DFT results

With r2SCAN, we obtain for LiPaNSe [R-3m] a closest Pa–N contact distance of 2.23 Å and a closest Li–Se contact distance of 2.46 Å.

Calculations on AgCoRhF6 [P312, no. 149] with r2SCAN+U yield a closest Rh–F contact distance of 1.99 Å, a closest Co–F contact distance of 2.05 Å and a closest Ag–F contact distance of 2.43 Å.

Calculations on La5Ir3Al2 [I213, no. 199] with r2SCAN yield a closest Ir–Al contact distance of 2.65 Å and a closest La–Ir contact distance of 2.83 Å.

With r2SCAN, we obtain for Sc2Pd8Au [C2/m] a closest Sc–Pd contact distance of 2.64 Å and a closest Pd–Au contact distance of 2.74 Å.

With r2SCAN+rVV10, we obtain for Ca6Sb2PS [P21/c] a closest Ca–P contact distance of 2.74 Å, a closest Ca–S contact distance of 2.76 Å and a closest Ca–Sb contact distance of 3.13 Å.

With r2SCAN, we obtain for Y3GeO5(OH)3 [P21/m] a closest O–H contact distance of 0.97 Å, a closest Ge–O contact distance of 1.77 Å and a closest Y–O contact distance of 2.24 Å.

Calculations on Ti6AlGe [P-6m2, no. 187] with r2SCAN yield a minimum Ti–Ti interatomic distance of 2.77 Å, a closest Ti–Ge contact distance of 2.80 Å and a closest Ti–Al contact distance of 2.81 Å.

With r2SCAN, we obtain for PtAl4Ge [P4/mmm] a closest Pt–Al contact distance of 2.53 Å and a closest Al–Ge contact distance of 2.65 Å.

With r2SCAN, we obtain for Ac3V2N6 [I4/mmm, no. 139] a closest V–N contact distance of 1.79 Å and a closest Ac–N contact distance of 2.71 Å.

Calculations on Sc6SnP2Se3 [C2/m, no. 12] with r2SCAN yield a closest Sc–P contact distance of 2.61 Å, a closest Sc–Se contact distance of 2.70 Å and a closest Sc–Sn contact distance of 2.80 Å.

With r2SCAN, we obtain for AgTiSnS4 [Imma] a closest Ti–S contact distance of 2.43 Å, a closest Ag–S contact distance of 2.49 Å and a closest Sn–S contact distance of 2.62 Å.

Calculations on RaSr3Sn2 [Pmc21, no. 26] with r2SCAN yield a closest Sr–Sn contact distance of 3.32 Å and a closest Ra–Sn contact distance of 3.65 Å.

With r2SCAN, we obtain for Nb3GaCN [P-3m1, no. 164] a closest Nb–N contact distance of 2.18 Å, a closest Nb–C contact distance of 2.19 Å and a closest Nb–Ga contact distance of 2.83 Å.

Calculations on TaTeSe [P3m1, no. 156] with r2SCAN+rVV10 yield a closest Ta–Se contact distance of 2.60 Å and a closest Ta–Te contact distance of 2.79 Å.

With r2SCAN, we obtain for Ni2PtAl3 [P4/mmm, no. 123] a closest Ni–Al contact distance of 2.48 Å and a closest Pt–Al contact distance of 2.64 Å.

Calculations on Sn2GeSe3 [P3m1] with r2SCAN+rVV10 yield a closest Ge–Se contact distance of 2.72 Å and a closest Sn–Se contact distance of 2.84 Å.

With r2SCAN+rVV10, we obtain for Ba2IrGaN [P4/mmm] a closest Ir–N contact distance of 1.87 Å, a closest Ba–N contact distance of 2.92 Å and a closest Ba–Ga contact distance of 3.46 Å.

With r2SCAN, we obtain for Mg4Rh2Ag [R-3m, no. 166] a closest Mg–Rh contact distance of 2.62 Å and a closest Mg–Ag contact distance of 2.77 Å.

With r2SCAN, we obtain for Sr5Hf3F22 [P21212, no. 18] a closest Hf–F contact distance of 2.06 Å and a closest Sr–F contact distance of 2.35 Å.

With r2SCAN, we obtain for Gd2(C2O4)(HPO3)2·4H2O [P-1, no. 2] a closest H–O contact distance of 0.97 Å, a closest C–O contact distance of 1.25 Å, a closest H–P contact distance of 1.40 Å, a closest P–O contact distance of 1.52 Å and a closest Gd–O contact distance of 2.32 Å.

With r2SCAN+rVV10, we obtain for BaBe2Cl6 [C2/c, no. 15] a closest Be–Cl contact distance of 1.97 Å and a closest Ba–Cl contact distance of 3.00 Å.

Calculations on LaSiBO5 stillwellite [P31, no. 144] with r2SCAN yield a closest B–O contact distance of 1.44 Å, a closest Si–O contact distance of 1.60 Å and a closest La–O contact distance of 2.41 Å.

With r2SCAN+U, we obtain for CaLaFeCrO6 [Pc, no. 7] a closest Cr–O contact distance of 1.88 Å, a closest Fe–O contact distance of 1.98 Å, a closest Ca–O contact distance of 2.38 Å and a closest La–O contact distance of 2.41 Å.

Calculations on RaPu(PO4)2 [C2/c, no. 15] with r2SCAN+U yield a closest P–O contact distance of 1.54 Å, a closest Pu–O contact distance of 2.32 Å and a closest Ra–O contact distance of 2.88 Å.

With r2SCAN, we obtain for IrInSb [F-43m, no. 216] a closest Ir–In contact distance of 2.76 Å and a closest Ir–Sb contact distance of 2.76 Å.

Calculations on Sc2Ir5SnSi2 [P4/mbm, no. 127] with r2SCAN yield a closest Ir–Si contact distance of 2.39 Å, a closest Sc–Si contact distance of 2.69 Å and a closest Ir–Sn contact distance of 2.76 Å.

With r2SCAN, we obtain for Na3Dy3HfS8 [R-3m, no. 166] a closest Hf–S contact distance of 2.58 Å, a closest Dy–S contact distance of 2.72 Å and a closest Na–S contact distance of 2.89 Å.

Calculations on La3Ag8Zn3 [C2/m] with r2SCAN yield a closest Ag–Zn contact distance of 2.61 Å and a closest La–Ag contact distance of 3.17 Å.

With r2SCAN+rVV10, we obtain for FrNa2SbS4 [I-42m, no. 121] a closest Sb–S contact distance of 2.34 Å, a closest Na–S contact distance of 2.83 Å and a closest Fr–S contact distance of 3.52 Å.

Calculations on Y6C2NS3 [C2/m, no. 12] with r2SCAN yield a closest Y–C contact distance of 2.46 Å, a closest Y–N contact distance of 2.51 Å and a closest Y–S contact distance of 2.79 Å.

Calculations on CuV2O6 [C2/c, no. 15] with r2SCAN yield a closest V–O contact distance of 1.66 Å and a closest Cu–O contact distance of 1.92 Å.

Calculations on RbMg4Sb3 [P4/mmm, no. 123] with r2SCAN+rVV10 yield a closest Mg–Sb contact distance of 2.81 Å and a closest Rb–Sb contact distance of 3.99 Å.